Computed values

Q: What does GGA-PBEsol give for Cd3Be2Se5 (Imm2) (remark: doubtful)?
A: The low-frequency dielectric constant is 10.3.

Task: estimate the HSE result for Ti2PtAl3 (P6_3/mmc) (+3% biaxial strain in the (0001) plane).
Answer: near-Fermi-level density of states (DOS, window half-width ≈ 0.4 eV) 0.311 states/eV per atom, near-E_F spin polarization -10.43 % and highest spin magnetic moment among all atomic sites 1.074 Bohr magnetons

Q: What does r²SCAN give for alpha-Sn (Fd-3m)?
A: The near-Fermi-level density of states (DOS, window half-width ≈ 0.2 eV) is 0.030 states/eV per atom.

Task: estimate the SevenNet-0 (machine-learned potential) result for Sr2LaRuO6 (P-1) (remark: doubtful).
Answer: volume 15.1 Å³/atom

Q: What does BLYP give for K2Cu (P6/mmm)?
A: The near-Fermi-level density of states (DOS, window half-width ≈ 0.2 eV) is 0.395 states/eV per atom and the mean Fermi speed is 6.346 10⁵ m/s.

Q: What does r²SCAN give for Sr2Au10AlGa (P-4m2) (remark: doubtful: it includes the strain energy of another functional's geometry)?
A: The formation enthalpy is -0.48 eV per atom.

Task: estimate the HSE result for B5N4Sb (Imm2).
Answer: computed band gap 0.00 eV

Task: estimate the rigid-ion Morse (force field) result for Ca4Sn3O10 (I4/mmm).
Answer: lowest ω_opt(Γ) (< 0 if imaginary) -50.56 cm^-1

Task: estimate the r²SCAN result for Pb2Zn3Se5 (R3m) (at 3 GPa).
Answer: unit-cell parameter a 3.995 Å, c-axis lattice parameter 57.72 Å, calculated density 6.278 g/cm3, average nearest-neighbor distance 2.508 Å and mean first-shell distance at the Se site 2.433 Å

Q: What does SevenNet-l3i5 (machine-learned potential) give for KAu2PSe4 (I222)?
A: The formation enthalpy is -0.36 eV per atom.

Q: What does PET-OMat-S (machine-learned potential) give for CaNi5AlGa (Cmcm)?
A: The lowest ω_opt(Γ) (< 0 if imaginary) is 68.10 cm^-1.

Q: What does GGA-PBEsol give for NbCoSi (F-43m)?
A: The volume is 14.4 Å³/atom.

Task: estimate the GGA-PBEsol result for PdAuAl2 (P-3m1) (remark: doubtful: the cell is unstable against strain in DFT).
Answer: C11 112.1 GPa, C12 131.8 GPa, C13 106.2 GPa and C44 60.67 GPa

Q: What does LDA give for Ag7In (Pmmm) (remark: doubtful: it includes the strain energy of another functional's geometry)?
A: The formation enthalpy is 0.01 eV per atom.

Q: What does r2SCAN+rVV10 give for NbIr2 (C2/m) (on the lattice of CrIr2)?
A: The near-Fermi-level density of states (DOS, window half-width ≈ 0.2 eV) is 0.782 states/eV per atom.

Task: estimate the r²SCAN result for MgLiP (P4/nmm).
Answer: B_0 61 GPa

Task: estimate the r²SCAN result for Hf2ZrTiO8 (Pm) (+2% uniaxial strain along [001]).
Answer: hole conductivity effective mass (directional harmonic mean) 2.922 m₀

Q: What does LDA give for C16H4Br4N4 (P-1) (+3.6% biaxial strain in the (100) plane)?
A: The computed band gap is 1.63 eV.

Q: What does GAM give for AgBC4N4 (P-43m)?
A: The optical transition energy (median) is 7.743 eV.

Q: What does GGA-PBEsol give for Y3Fe3Sn (Cmcm)?
A: The volume is 19.4 Å³/atom.

Task: estimate the HSE result for SrCu2O2 (I4_1/amd) (+1.5% uniaxial strain along [110]).
Answer: computed band gap 3.23 eV
When unstrained SrCu2O2 (tetragonal, I41/amd) is measured, the band gap is 3.3 eV (direct).

Task: estimate the r²SCAN result for BaZnSb2 (P4/nmm).
Answer: unit-cell parameter a 4.470 Å, c-axis lattice parameter 12.18 Å, calculated density 6.091 g/cm3, average nearest-neighbor distance 3.057 Å, shortest center-to-vertex distance in the Ba coordination polyhedron 3.564 Å and maximum first-shell bond length around barium 3.947 Å
In the lab, BaZnSb2 (SrZnBi2 type, I4/mmm) shows a density of 6.12 g/cm³ (single crystal, X-ray density, X-ray diffraction).

Task: estimate the GGA-PBEsol result for Mg2Sc2O5 (P6_3/mmc) (-3% uniaxial strain along [1-100]).
Answer: volume 12.1 Å³/atom

Task: estimate the MACE-MPA-0 (machine-learned potential) result for Ba6Bi3S2 (I4/mmm) (remark: without LO-TO splitting).
Answer: highest Γ-point phonon frequency 216 cm^-1